Computed values

RPBE run on Ge grain-boundary diffusion in fcc Rh along the Σ5 (310)[001] symmetric tilt boundary (remark: the same calculation in r2SCAN missed its lab check) finished: energy of Ge in the substitutional position above its ground-state configuration there = 0.00 eV, relative stability of the Ge_Rh–V_Rh pair (energy above the most stable Ge state there) = 1.04 eV, relative energy of the Ge interstitial or interstitialcy, referenced to the most stable Ge state there = 0.41 eV
r2SCAN meta-GGA run on Ge diffusion in the fcc Ir matrix, away from grain boundaries (remark: this method missed its lab check) finished: energy of Ge in the substitutional position above its ground-state configuration there = 0.00 eV, relative stability of the Ge_Ir–V_Ir pair (energy above the most stable Ge state there) = 1.32 eV